r2SCAN gives Ta₃MoC₄ [Pm3̄m] an atomic volume of 11.0 Å^3/atom. HSE06 gives La₄NiO₈ [Cmmm] an atomic volume of 13.7 Å^3/atom. optB88-vdW+SOC gives TiMoCo [P3m1] a net magnetic moment μ of 0.20 μB/atom. PBEsol predicts that TiBi2RuO6 [R3] has a mass density of 9.297 g/cm³, a ⟨dNN⟩ of 2.055 Å, a lattice constant a of 5.714 Å, a cell length c of 12.56 Å and a mean distance between the ruthenium site and the 6 closest atoms of 2.075 Å. r2SCAN gives Ti₃Cr₅ [Cmmm] an electronic DOS in a window of about ±0.2 eV centered on the Fermi energy of 1.461 states/eV per atom. r2SCAN gives InAl₇P₂As₆ [Pm] a conduction-band effective mass of 0.32 m₀. LDA gives SnGe₂SiSe₈ [P4̄] a median optical excitation energy of 4.230 eV. HSE06 gives YCoGa₅ [P4/mmm] an electronic DOS in a window of about ±0.2 eV centered on the Fermi energy of 0.237 states/eV per atom. LDA predicts that rock-salt HgO [Fm-3m] (started as I4/mmm) has a reflectance R at λ = 589 nm of 31.88 %, a refractive index at 589 nm of 2.973, an absorption index k at 589 nm of 1.294, a refractive index at 193 nm of 1.478 and an absorption index k at 193 nm of 1.520. When HgO (montroydite, Pnma) is measured, the refractive index is 2.5 (at 589 nm). PBEsol gives MnFePd2Ni4 [P4/mmm] (+0.5% biaxial strain in the (001) plane) a lattice constant a of 3.660 Å, a cell length c of 7.166 Å, a mass density of 9.662 g/cm³, a ⟨dNN⟩ of 2.551 Å, a shortest Ni–neighbor distance in the first coordination shell of 2.540 Å and a maximum first-shell Ni–neighbour separation r_max of 2.588 Å. r2SCAN gives CdSn₃S₄ [R3̄m] an atomic volume of 23.5 Å^3/atom. PBEsol+SOC gives LuZnGe [P6₃/mmc] an electronic DOS in a window of about ±0.2 eV centered on the Fermi energy of 0.473 states/eV per atom.